Simulation summary

When Al2O3 (010) in Pbcn (7.2 Å film) is calculated with optB88-vdW, the ionisation energy is 6.69 eV.
We ran LDA on anti-CdCl2-type Cs2O (11-20) (10.3 Å film) and found that its ionisation energy is 2.57 eV.
When a sheet of BiSbO2Br2 is calculated with PBEsol, the ionisation energy is 6.67 eV.
When an ultrathin sheet of MoSeTe in R3m (2 layers) is calculated with HSE06@PBE (remark: doubtful), the ionisation energy is 5.49 eV.
We ran HSE06@PBE on an ultrathin sheet of BN in P-6m2 (4 layers) (remark: doubtful) and found that its ionisation energy is 6.67 eV.
We ran revPBE+D3(BJ) on an ultrathin sheet of InGa2AlS6 in Cm (2 layers) (remark: doubtful) and found that its ionisation energy is 6.21 eV.
When SiGe (11-20) in P3m1 (6.0 Å film, hydrogen-capped) is calculated with r2SCAN+SOC, the ionisation energy is 4.91 eV.
When ZB InP (110) (16.9 Å film) is calculated with PBE0@PBE, the ionisation energy is 5.91 eV. In experiments on it, the ionisation energy is 5.69 eV (zincblende, (110) face, 300 K, photoemission).
When In5GaAs6 (010) in Cm (6.5 Å film) is calculated with r2SCAN, the ionisation energy is 5.11 eV.
When a sheet of Al5In3Ga4Te2Se10 is calculated with PBE (remark: doubtful), the ionisation energy is 5.63 eV.
We ran r2SCAN+D4 on CsNC (010) in Amm2 (17.2 Å film) and found that its ionisation energy is 6.01 eV.
We ran r2SCAN on the (11-20) surface of CaCuP in P63/mmc (4.0 Å film) and found that its ionisation energy is 3.83 eV.